[r²SCAN] PtNi2Ag3O6 in C2/m: shortest interatomic distance = 2.001 Å
[r²SCAN] Ti₂Te in C2/m: shortest interatomic distance = 2.740 Å
[HSE06] WScN₃ in P2₁/m: shortest interatomic distance = 1.785 Å
[r²SCAN] CaBaAs₂ in P-6m2, (11-20) face, 14.2 Å thick film (remark: doubtful: the k-mesh, or the interpolation on it, may be too coarse): shortest interatomic distance = 2.534 Å